compound  symmetry  method  calculated bandgap [eV]
bismuth bromide (BiBr)  #12  hybrid DFT (HSE06)  1.14
Cu2GaBSe4  #82  hybrid DFT (HSE06)  2.11